Simulation summary

## Pd3Ag in Cmmm
rev-vdW-DF2 results
electronic density of states near the Fermi level (within about 0.2 eV): 1.125 states/eV per atom
⟨vF⟩: 3.358 10⁵ m/s

## ZrTi3Au4Al4 in C2/m
PET-OMat-S (machine-learned potential) results
Debye temperature from elastic constants: 317.8 K

## Ca3W2P6 in I4/mmm
PBEsol results
lowest ω_opt(Γ) (< 0 if imaginary): -169.7 cm^-1

## SrCaAl2 in Amm2
PBEsol results
cell volume per atom: 28.6 Å³/atom

## MgTiRhGa in F-43m
LDA results
remark: without LO-TO splitting
ω_max(Γ): 345 cm^-1

## AgAuSn2 in P4/mmm
HSE06 results
E_form: 0.08 eV per atom

## LaPdMnGe2 in F222
PBEsol results
lattice parameter a: 5.985 angstrom
cell length b: 5.992 angstrom
c: 10.42 angstrom
volumetric mass density: 7.917 g/cm3
average nearest-neighbour interatomic distance: 2.654 angstrom
mean interatomic distance between palladium and its 4 nearest neighbouring atoms: 2.505 angstrom

## In2Ga2N3Sb in R3m, under an applied pressure of 8 GPa
HSE06 results
electronic density of states near the Fermi level (within about 0.2 eV): 0.079 states/eV per atom

## Sn5GeSi4C2 in Cm, biaxial ε∥ = +2%, (001) plane
HSE06 results
cell volume per atom: 22.3 Å³/atom

## CsKNaSb in P-3m1
LDA results
calculated Eg (direct): 0.339 eV

## ZrSn6 in Fm-3m
MACE-MPA-0 (machine-learned potential) results
E_form: -0.04 eV per atom

## Cu2CdGeSTe3 in Cm
PBEsol results
lowest ω_opt(Γ) (< 0 if imaginary): 44.30 cm^-1

## RbTlSe in R3m
HSE06 results
calculated energy gap: 2.01 eV

## CuAu-ordered GaAlN2 in P-4m2, +1.12% shear strain between [100] and [001]
GLLB-SC results
calculated Eg (direct): 4.521 eV

## NbMoCN in R3m, at 5 GPa
TPSS results
electronic density of states near the Fermi level (within about 0.2 eV): 0.426 states/eV per atom
⟨vF⟩: 4.856 10⁵ m/s

## TiSnSSe3 in Cm
PET-MAD-S 1.6+D3(BJ) (machine-learned potential) results
remark: doubtful
cell volume per atom: 23.3 Å³/atom

## Li6S2Se in I4/mmm, biaxial ε∥ = +1.5%, (001) plane
PBEsol results
remark: without LO-TO splitting
ω_max(Γ): 472 cm^-1

## Y6Zn3AlGa2 in Immm, +2.4% [001] uniaxial strain
PET-OMat-S (machine-learned potential) results
lowest ω_opt(Γ) (< 0 if imaginary): 58.74 cm^-1

## LaY3Ag2 in P4/mmm
AM05 results
E_form: -0.20 eV per atom

## Hf2ZrTiO8 in I-42m
TASK results
calculated energy gap: 4.38 eV

## TaNbZn2 in P4/mmm
MS0 results
remark: doubtful
⟨vF⟩: 6.065 10⁵ m/s

## Zn5Cu4 in I4/mmm, at the lattice parameters of Au5Cu4
r2SCAN results
average nearest-neighbour interatomic distance: 2.671 angstrom
mean Zn-site bond distance (CN = 12): 2.791 angstrom

## RbKPdBr3Cl in Pm
PBEsol results
K0: 12 GPa

## MgHg2Se2Te in Imm2
PBEsol results
K0: 46 GPa

## rutile GeO2, -1% [001] uniaxial strain
SG4 results
elastic strain energy: 1.287 meV per atom
applied uniaxial stress (σ > 0 for tension): -4.286 GPa

## SnPtS2Se2 in P-3m1
HSE06+D3(BJ) results
cell volume per atom: 20.9 Å³/atom

## Y2ZnIn3 in Cm
SevenNet-0 (machine-learned potential) results
K0: 60 GPa

## Ti2CuAl2 in I4mm
EAM (force field) results
cell volume per atom: 16.3 Å³/atom

## K3RbGe2As4 in Cm
PET-MAD-S 1.6 (machine-learned potential) results
Voigt–Reuss–Hill shear modulus: 10.52 GPa
aggregate Young's modulus Y (VRH): 27.12 GPa
highest Γ-point phonon frequency of the simulation cell: 271.1 cm^-1
enthalpy of mixing ΔH_mix from the Ibam end members Rb2GeAs2 and K2GeAs2: 2.452 meV per atom
Poisson's ratio νH in the Hill approximation: 0.288
speed of sound (longitudinal, polycrystalline): 3.234 km/s

## NaCs4NBr2 in R-3m
vdW-DF-C09 results
remark: doubtful: it includes the strain energy of another functional's geometry
E_form: -0.90 eV per atom

## PtAu in P4/nmm, 4 + 4 superlattice
LDA results
cell volume per atom: 15.6 Å³/atom

## Ba2TaSnO6 in P4/mmm
HSE06 results
cell volume per atom: 14.5 Å³/atom